First-principles data

With r²SCAN, we obtain for La2AuGa7 (space group P4mm) a mean Bader atomic volume of lanthanum of 23.1 Å3, a mean Bader atomic volume of gold of 25.7 Å3 and a mean Bader atomic volume of gallium of 19.0 Å3.
With r2SCAN+rVV10, we obtain for Sr₅P₃ (space group P6₃/mcm, No. 193) a theoretical density of 3.73 g/cm^3.
Calculations on Mn₉TiO₂₀ (space group C2/m, No. 12) with r2SCAN+U yield a net spin moment of 0.90 μB/atom.
With r²SCAN, we obtain for Fe2Pd6Ga (space group Fmmm) a number of electrons in occupied 3d states per Fe atom of 6.4, a DOS-weighted average of E − EF over occupied Fe 3d states of -3.95 eV, a number of electrons in occupied 4d states per Pd atom of 9.3, a DOS-weighted average of E − EF over occupied Pd 4d states of -3.10 eV, a number of electrons in occupied 4s states per Ga atom of 1.2 and a DOS-weighted average of E − EF over occupied Ga 4s states of -7.42 eV.
With r2SCAN+U, we obtain for FeMoO₄F (space group C2/c, No. 15) an effective mass of holes at 7° to the bc-plane normal of 2.6 m₀, a mh* along b of 6.5 m₀ and an effective mass of holes at 7° to the c-axis of 22 m₀.
With r2SCAN+rVV10, we obtain for Ca₆N₂Te₃ (space group R3̄c, No. 167) an ab-plane hole mass of 1.1 m₀ and a hole mass parallel to the c-axis of 0.30 m₀.
With r2SCAN+U, we obtain for LaCu₃Ti₄O₁₂ (space group Im3̄, No. 204) a spontaneous magnetization of 0.11 T and a spin polarization at the Fermi level of -100 %.
Calculations on Ba₃Fe₁₀SnO₂₀ (space group C2/m, No. 12) with r2SCAN+U yield a number of electrons in occupied 5p states per Sn atom of 0.9, a DOS-weighted average of E − E_VBM over occupied Sn 5p states of -4.00 eV, a number of electrons in occupied 2p states per O atom of 5.2 and a DOS-weighted average of E − E_VBM over occupied O 2p states of -2.44 eV.